VMnRh2 intermetallic (Fm-3m)
functional: r²SCAN
density of states at the Fermi level: 0.715 per eV per atom

hafnium tungsten nitride HfWN3 (Cmcm)
functional: r²SCAN
density of states at the Fermi level: 0.25 per eV per atom

Zr3Be5Zn intermetallic (P-62m)
functional: GGA-PBEsol
density of states at the Fermi level: 0.60 per eV per atom

potassium cobalt oxide KCo4O8 (I4/m)
functional: r²SCAN
density of states at the Fermi level: 0.173 per eV per atom

actinium ruthenium germanide AcRu2Ge2 (I4/mmm)
functional: r²SCAN
density of states at the Fermi level: 0.325 per eV per atom

La5Ge3As (P63/mcm)
functional: r²SCAN
density of states at the Fermi level: 0.052 per eV per atom

Li5Sn (P6/mmm)
functional: r²SCAN
density of states at the Fermi level: 0.416 per eV per atom

scandium cobalt boride ScCo3B2 (P6/mmm), without spin polarization
functional: r²SCAN
density of states at the Fermi level: 0.497 per eV per atom

ZrMnIr2 (Fm-3m)
functional: r²SCAN
density of states at the Fermi level: 0.202 per eV per atom

yttrium rhodium boride YRh3B2 (P6/mmm)
functional: r²SCAN
density of states at the Fermi level: 0.366 per eV per atom